First-principles data

HSE06 predicts that Au2GeSe3 in Imm2 has an electronic DOS in a window of about ±0.2 eV centered on the Fermi energy of 0.126 states/eV per atom. PBEsol gives Ni<sub>5</sub>Co<sub>2</sub>Sn in I4/mmm an electronic DOS in a window of about ±0.2 eV centered on the Fermi energy of 1.016 states/eV per atom, a spin polarization near E<sub>F</sub> of -50.95 %, a Hill shear modulus of 87.46 GPa, a VRH-averaged elastic modulus E of 229.6 GPa, an elastic modulus C<sub>11</sub> of 283.9 GPa and an elastic modulus C<sub>12</sub> of 160.3 GPa. AM05 gives Nb<sub>6</sub>GaGe in Pm-3 an electronic DOS in a window of about ±0.2 eV centered on the Fermi energy of 1.435 states/eV per atom. MVS predicts that In<sub>2</sub>B<sub>2</sub>NAs<sub>3</sub> in Amm2 (at a pressure of 3 GPa) (remark: doubtful) has an electronic DOS in a window of about ±0.2 eV centered on the Fermi energy of 0.368 states/eV per atom.